Computed values

Calculations on Cl on O's site next to N on O's site in monoclinic ZrO2 in P21/c (charge 0, on the O site with 3 Zr at 2.05 to 2.16 Å and the O site with 4 Zr at 2.15 to 2.27 Å) with r2SCAN (remark: such values missed their lab check, which had only other elements) yield an initial-state Zr 3d binding-energy shift from the perfect crystal (one atom 1.5 Å from the defect's centre) of -0.26 eV, an initial-state Zr 3d binding-energy shift from the perfect crystal (one atom 2.9 Å from the defect's centre, the lower in value of 2 sorts there) of -0.28 eV, an initial-state Zr 3d binding-energy shift from the perfect crystal (one atom 2.9 Å from the defect's centre, the higher in value of 2 sorts there) of 0.23 eV, an initial-state Zr 3d binding-energy shift from the perfect crystal (one atom 3.1 Å from the defect's centre) of -0.28 eV, an initial-state Zr 3d binding-energy shift from the perfect crystal (one atom 3.3 Å from the defect's centre) of 0.14 eV and an initial-state Zr 3d binding-energy shift from the perfect crystal (one atom 3.6 Å from the defect's centre) of -0.35 eV.